First-principles data

formula & symmetry & case & theory & remark & electron affinity [eV] \\
\hline
Ra2TlTaO6 & Fm-3m & (110) surface, 9.0 Å film & PBEsol & doubtful: the cell isn't fully relaxed & 5.3 \\
(1 0 0) Ga$_4$AlN$_3$P$_2$ surface & C2 & 7.7 Å film & HISS & doubtful: the cells may differ in a second way, such as a distortion that only some of them made, so their differences needn't come from the stated change & 4.4 \\